Calculated properties

We ran r2SCAN+rVV10 on a perovskite (CaTiO₃)_8 cell with Zn occupying 1 and Nb occupying 2 of the Ti positions (zero-stress geometry in P1, lowest-energy atomic arrangement found, axes chosen so that apc ≤ bpc ≤ cpc) (remark: not checked against measurements) and found that its a-axis length is 3.832 angstrom, its b-axis lattice constant is 3.845 angstrom, its c lattice parameter is 3.860 angstrom, its cell volume per formula unit is 56.87 Å³, its mean bridging-anion bond angle between neighbouring octahedra is 152.0 ° and its greatest deviation of any interaxial angle from 90° is 1.4 °. We ran RPBE ΔSCF on r2SCAN+rVV10 geometries on a W atom (in Cl3OW; bonded to O and 3 Cl, and to 2 Mo of the surface) of reacted WOCl4 (split into Cl3OW (on Mo) and Cl (on Mo)) on clean Mo(110) (at a coverage of 0.89/nm²) (remark: its lab check passed, but had no case like this; its calibration, in a metal, may not carry over; other products may be lower; less sure for a transition metal in a compound) and found that its W 4f7/2 core-level binding energy (CLBE, Fermi-level reference, aligned to one measured peak) is 31.99 eV.